We ran r²SCAN on a Zn atom (bonded to 4 O; 3.71 Å from the defect) at an O vacancy (charge 0; the missing O was bonded to 1 In, 1 Ga and 1 Zn; nearest metals In at 1.4 Å, Ga at 1.6 Å, Zn at 2.3 Å, Zn at 2.8 Å and Zn at 3.0 Å) in amorphous form of InGaZnO4 (remark: such values missed their lab check; a learned potential made the glass) and found that its ⁶⁷Zn C_Q is 14.2 MHz and its EFG tensor asymmetry is 0.40.

We ran PBEsol on HSE06 geometries on interstitial B in BN in F-43m (charge +2, spin 1/2, about C3v symmetry, nucleus: B with 4 N at 1.55 to 1.59 Å, 2.48 Å from the atom with the most spin) (remark: this charge is never the stable one) and found that its isotropic hyperfine parameter a for ¹¹B is 18.0 MHz, its axial part b of the boron-11 hyperfine tensor (where A∥ = a + 2b) is 1.28 MHz, its CQ(¹¹B) is -0.42 MHz and its site spin magnetisation (Voronoi-cell integration) is 0.018 electrons.

When thermal Rh ALD on a Rh(111) substrate with RhCp(CO)2 as the precursor, HI as the first co-reactant and H2 as the second (doses: 10 Pa for 2 s then 100 Pa for 10 s then 100 Pa for 10 s, with 5 s purges) is calculated with a mean-field microkinetic model on r²SCAN+rVV10//rev-vdW-DF2 (worse than guessing on published processes) (remark: this model missed its lab check; the model has no sink for the precursor's carbon, so any that stays limits growth; the slab's lower magnetic state isn't used; self-limited growth), the net growth per cycle (GPC) of Rh at 300 °C is 9.9 atoms/nm² and the net growth per cycle (GPC) of Rh at 400 °C is 6.3 atoms/nm².

We ran r²SCAN on C in the symmetric tilt Σ3(112)/[1-10] GB of fcc Ir (substituting for Ir in the grain-boundary plane, one solute per 0.72 nm² of GB area) (remark: this method missed its lab check; the solute relaxes over 1 Å off that site) and found that its E_seg relative to an interstitial site in bulk Ir (negative if bound) is -0.37 eV.

We ran r²SCAN+rVV10 on a shorted capacitor of polar (Pca21) Hf0.5Zr0.5O2 (001) between Ti-ended TiN(111) electrodes (6 cation planes thick, ordered alloy, rock-salt TiN strained to fit the film, abrupt single-domain model, polarization counted from cubic fluorite, at the interface that the polarization points away from) (remark: not checked against measurements; the film became distorted at an interface) and found that its interlayer spacing between the last cation layer of the film and the first electrode layer is 2.76 Å, its buckling of the first electrode layer is 0.18 Å, its Bader charge per unit area of the electrode half nearer the interface is 6.07 e/nm², its average Bader charge of the film's outermost O atoms is -1.40 e and its height of the film's outermost O atom relative to its last cation plane is 1.66 Å.

We ran transition-state theory on HSE06-D3(BJ)//r²SCAN+rVV10 on the reaction [CH3O3S]* + HfCp(NMe2)3 → NMe2* + [CH3O3S]Hf(C5H5)(NMe2)2 (HfCp(NMe2)3 = (cyclopentadienyl)tris(dimethylamido)hafnium) at a full inhibitor layer of methanesulfonic acid (bound by MeSO3H + OH* → CH3SO3* + H2O; 3.4 per nm²), less one molecule per cell, on amorphous SiO2 with 4.1 OH per nm² (1.45 nm² cell, gas at 10 Pa) (remark: not checked against measurements; one patch of a glass that a learned potential made; the slab has a lower form; with estimated vibrations) and found that its lg(k/s⁻¹) for the reaction starting from the adsorbed state, 250 °C is -0.3.

We ran PBE0-D3(BJ)//ωB97X-D3(BJ) on the gas-phase reaction Al(CH3)3 + SiH3NHSiH3 → Al(N(SiH3)2)(CH3)2 + CH4 (second reactant: a molecular model of an imide bridge; surface modeled: silicon nitride) (remark: not checked against measurements) and found that its enthalpy of activation at 298 K (singlet pathway, from separated reactants) is -4.4 kJ/mol.

We ran r²SCAN-D4//ωB97X-D3(BJ) on the reactant complex of the gas-phase abstraction Cu(iPr-amd) + Cl → Cu(CH3CH(CH3)NC(CH3)NC(CH3)CH3) + HCl (doublet; iPr-amd: N,N'-diisopropylacetamidinate) (remark: not checked against measurements) and found that its enthalpy at 298 K with respect to the infinitely separated reactants is -379.7 kJ/mol.

We ran r²SCAN+rVV10//rev-vdW-DF2 on the reaction Ni(dmap)2(g) + Si2H6(g) → NiSi2(s) + 2 CH3N(CH3)CH2C(CH3)O(g) + 4 H2(g) (dmap: 1-dimethylamino-2-propoxide) (remark: this method missed its lab check, putting depositions too far uphill) and found that its reaction energy from total electronic energies is -0.16 eV, its ΔrG at 200 °C, pi = 1 bar for every gas is -3.40 eV, its ΔrG at 300 °C, pi = 1 bar for every gas is -3.98 eV and its ΔrG at 400 °C, pi = 1 bar for every gas is -4.56 eV.

We ran r²SCAN+rVV10//rev-vdW-DF2 on the sublimation Al2Br6(s) → Al2Br6(g) (molecular crystal, space group P21/c, 2 formula units per primitive cell) (remark: the same calculation in rev-vdW-DF2 missed its lab check on differences between like compounds) and found that its magnitude of the static lattice energy (vibrations neglected) is 91.2 kJ/mol and its ΔH_sub(298 K) is 86.4 kJ/mol.

When the etch step (*Si)(*SiH)2SiH + HF(g) + HF(g) → (*Si)(*SiH)2SiF + HF(g) + H2(g) (HF replacing H, with a second HF as the proton's relay) on H-terminated Si(110) (one H per surface Si atom) (A_cell = 1.25 nm²) is calculated with transition-state theory on HSE06-D3(BJ)//r²SCAN+rVV10 with a ωB97M-V cluster correction (remark: r2SCAN+rVV10 missed its lab check on barriers), the log base 10 of the per-second reaction rate constant of the adsorbed species at 25 °C is -12.6, the log base 10 of the per-second reaction rate constant of the adsorbed species at 250 °C is -2.5 and the log base 10 of the per-second reaction rate constant of the adsorbed species at 600 °C is 2.8.

We ran r²SCAN + Landauer transport on S at the Σ19 (331)[1-10] symmetric tilt grain boundary in fcc Cu (interstitial solute, areal density 3.59 nm⁻²) (remark: this method missed its lab check on pure metals' clean boundaries; the solute changed the boundary's structure; may not be converged) and found that its RA_doped − RA_clean is 0.185 fΩ m², its resistance–area product (RA) is 0.440 fΩ m², its average probability of electron reflection is 33.7 % and its Landauer conductance per unit cross-sectional area is 0.7666 ×10¹⁵ S/m².